| formula | space group | method | remark | result |
|---|---|---|---|---|
| Mg2MnGaN4 | Pmn2_1 | DFT (r2SCAN) | - | single-crystal elastic constant C44 80.2 GPa; single-crystal elastic constant C55 68.5 GPa; single-crystal elastic constant C66 47.5 GPa |
| NiO2 | R-3m | r2SCAN + spin-orbit coupling | - | spin splitting of the valence band 0.00 meV; valence-band spin-splitting constant 0.00 eV Å; conduction-electron spin splitting 0.00 meV; k-linear conduction-band spin-splitting coefficient 0.00 eV Å |
| ErAgSn | P63mc | DFT (r2SCAN) | - | Er-5d N(EF) per eV per Er atom 0.23; Ag-4d N(EF) per eV per Ag atom 0.026; Sn-5s N(EF) per eV per Sn atom 0.003; Sn-5p N(EF) per eV per Sn atom 0.077 |
| CaLa2Cu2O7 | I4/mmm | DFT (r2SCAN) | - | effective mass of electrons in the (001) plane 0.96 m_e; effective electron mass in the c direction 18 m_e |
| Sr2Pd5Sb3 | Ibam | DFT (r2SCAN) | - | formation energy per atom -0.76 eV/atom |
| ZnMn4S8 | F-43m | DFT (r2SCAN) | - | unscreened plasma energy of the conduction electrons 2.15 eV; first (lowest) plasmon energy 20.32 eV; fraction of incident sunlight absorbed by an opaque specimen 64 %; visible light transmission (VLT) through a 10 nm film 46 %; mean imaginary dielectric constant ε₂ due to interband transitions at wavelengths of 800 to 2500 nm 11 |
| CuFeO(PO4) | Pnma | r2SCAN+U | - | single-crystal elastic constant C44 85.1 GPa; single-crystal elastic constant C55 70.9 GPa; single-crystal elastic constant C66 47.2 GPa |
| C32H28Br2N8O2 | P-1 | r2SCAN+rVV10 | - | formation energy per atom 0.00 eV/atom |
| Na3PaO4 | Fmmm | DFT (r2SCAN) | - | bulk-to-shear modulus ratio 1.54; longitudinal sound velocity vL 4.93 km s⁻¹; shear-wave speed cs 2.91 km s⁻¹; Debye-averaged speed of sound 3.22 km s⁻¹; Debye temperature θD 402 K; κph,min 1.1 W/m-K |
| LuCrO4Cl | C2/m | DFT (r2SCAN) | - | 3p-projected electron count per Cl site in the occupied bands 5.4; band center ε_3p − E_VBM of occupied Cl states -1.30 eV; 2p-projected electron count per O site in the occupied bands 4.7; band center ε_2p − E_VBM of occupied O states -3.37 eV |
| Sr8As5H | I-4 | r2SCAN+rVV10 | - | splitting of the top two valence bands 0.00 eV |
| MgAg4Bi | F-43m | DFT (r2SCAN) | metallic, and in good metals electrons carry most of the heat | bulk-to-shear modulus ratio 3.58; longitudinal sound velocity vL 3.45 km s⁻¹; shear-wave speed cs 1.56 km s⁻¹; Debye-averaged speed of sound 1.76 km s⁻¹; Debye temperature θD 191 K; κph,min 0.49 W/m-K |